Computed values

Task: estimate the r2SCAN+rVV10 result for the band of the antisymmetric deformation of CH3 bonded to Si (6 modes per cell) at the reacting site after the step O-H* + SiMe3(NMe2) → O-SiMe3* + HNMe2 on hydroxylated wz-ZnO(0001) with 5.6 OH per nm² in bridging positions (cell area 1.1 nm²) (remark: such values missed their lab check in r2SCAN+rVV10; the slab has an unscreened polarization field; the product may have lower forms).
Answer: mean harmonic wavenumber weighted by IR intensity 1452 cm^-1 and harmonic frequency of the deuterated isotopologue (D replacing H) 1048 cm^-1

Q: What does rev-vdW-DF2 give for the band of the rock of SbH2 bonded to Si (one mode per cell) at the reacting site after the step SbH3(g) → SbH2* + H* (at two bonded surface atoms (bare Si and bare Si)) on otherwise H-passivated (110) surface of Si (cell area 1.3 nm²) (remark: the product may have lower forms)?
A: The harmonic frequency is 519 cm^-1.

Task: estimate the HSE06 at r2SCAN's lattice result for a vacancy of N next to interstitial H in β-Si3N4 (P63/m) (charge -3, Cs symmetry, local vibrational mode: the highest of 2, mainly a stretch of Si-H).
Answer: harmonic vibrational frequency 1768 cm^-1

Q: What does GGA-PBEsol give for the band of the O-H stretch of OH bonded to Si (2 modes per cell) at the reacting site before the step O-H* + SiMe3(NMe2) → O-SiMe2(NMe2)* + CH4 on a-SiO2 (4.1 OH/nm²) (cell area 1.5 nm²) (remark: such values missed their lab check in r2SCAN+rVV10; one small patch, and a learned potential made the glass)?
A: The mean harmonic wavenumber weighted by IR intensity is 3743 cm^-1.

Q: What does r2SCAN+rVV10 give for the band of the umbrella of SiH3 bonded to Si (one mode per cell) at the reacting site after the step Si2H6(g) → Si2H5* + H* (at neighbouring atoms of two dimers in one row (bare Ge and bare Ge)) on clean Ge(001)-2×1 (2.6 nm² cell) (remark: the product may have lower forms)?
A: The harmonic frequency is 849 cm^-1 and the harmonic frequency of the deuterated isotopologue (D replacing H) is 632 cm^-1.

Task: estimate the rev-vdW-DF2 result for the band of the O-C stretch of CH3 bonded to O (mixed with the rock of CH3 bonded to O; the higher in wavenumber of 2 such; one mode per cell) at the reacting site after the step O-H* + Hf(OMe)4 → O-Hf(OMe)3* + MeOH on hydroxyl-terminated α-Al2O3(0001) (15.3 μ-OH/nm²) (cell area 1.4 nm²) (remark: such values missed their lab check in r2SCAN+rVV10; the product may have lower forms).
Answer: harmonic frequency 1159 cm^-1

Q: What does rev-vdW-DF2 give for the band of the Hf-F stretch of F bonded to two Hf (mixed with the antisymmetric Hf-F stretch of F bonded to three Hf; skeletal bend at Hf bonded to five F and three O; 6 modes per cell) on fluorinated monoclinic HfO2(-111), with 18.3 F per nm² (cell area 1.3 nm²) (remark: such values missed their lab check in r2SCAN+rVV10; less sure, as it couples to atoms that were held)?
A: The mean harmonic wavenumber weighted by IR intensity is 534 cm^-1.

Task: estimate the HSE06 at r2SCAN's lattice result for a vacancy of O next to interstitial H in monoclinic ZrO2 (P21/c) (charge -1, at a 4-fold site of O, C1 symmetry, local vibrational mode: the highest of 2) (remark: the structure may be metastable in r2SCAN).
Answer: harmonic frequency calculated in the 72-atom host supercell with one k-point 1445 cm^-1

Q: What does ωB97X-D3(BJ) give for gaseous HfHF2⁺ (singlet, cation of: difluorohydridohafnium)?
A: The harmonic wave number ν̃ of vibration 1 of 6 in order of increasing energy is 165 cm^-1, the harmonic wave number ν̃ of vibration 2 of 6 in order of increasing energy is 390 cm^-1, the harmonic wave number ν̃ of vibration 3 of 6 in order of increasing energy is 564 cm^-1, the harmonic wave number ν̃ of vibration 4 of 6 in order of increasing energy is 742 cm^-1, the harmonic wave number ν̃ of vibration 5 of 6 in order of increasing energy is 756 cm^-1 and the harmonic wave number ν̃ of vibration 6 of 6 in order of increasing energy is 1889 cm^-1.

Task: estimate the r²SCAN result for the (H_i + Ga_Si) complex in zinc blende SiGe (an ordered alloy, charge 0, Cs symmetry, local vibrational mode: the 2nd highest of 4 found about its light atoms, in a phonon gap) (remark: its lab check passed, but had no case like this; less sure, as it changed much in a smaller cell).
Answer: harmonic vibrational frequency 333 cm^-1

Task: estimate the HSE06 at r2SCAN's lattice result for the (O_i + Si_Ga) complex in InGaZnO4 (indium gallium zinc oxide) (P2/m, #10) (Ga and Zn ordered in rows, charge +1, C1 but nearly Cs symmetry, local vibrational mode: the 3rd highest of 4) (remark: its lab check passed, but had no case like this).
Answer: harmonic vibrational frequency 801 cm^-1

Task: estimate the HSE06 at r2SCAN's lattice result for the (C_i + C_Si) complex in 4H-carborundum (4H polytype, charge +2, Cs symmetry, local vibrational mode: the highest of 5, shared by the defect's C and C).
Answer: harmonic vibrational frequency 1449 cm^-1